Hf$_{3}$TiSi$_{2}$C$_{6}$ (P31m) by LDA => density 7.742 g/cm³, mean distance to the nearest neighbour 1.962 Å, lattice constant a 6.078 Å, lattice constant c 4.771 Å, mean distance from Si to its 4 nearest neighbours 1.956 Å, mean distance from Ti to its 4 nearest neighbours 2.113 Å